Calculated properties

Ta((CH3)3CN)(N(CH3)2)2 adsorbed on Al-terminated Al3Ta(110) | rev-vdW-DF2 | shortest bond from adsorbate Ta to surface Ta: 2.84 Å | d_min(Ta–Al), adsorbate Ta to surface Al: 2.86 Å | d_min(N–Al), adsorbate N to surface Al: 1.97 Å | longest C–C bond in the adsorbed species: 1.54 Å | longest Ta-N bond length in the adsorbate: 2.19 Å | longest C-N bond length in the adsorbate: 1.48 Å